LaPt₂B (P6₂22, no. 180)
functional: r2SCAN
mean La on-site force constant: 115 N/m
mean Pt on-site force constant: 127 N/m
mean B on-site force constant: 165 N/m

Ca₂PdNbO₆ (P2₁/m, no. 11)
functional: r2SCAN
mean Ca on-site force constant: 120 N/m
mean Pd on-site force constant: 345 N/m
mean Nb on-site force constant: 429 N/m
mean O on-site force constant: 179 N/m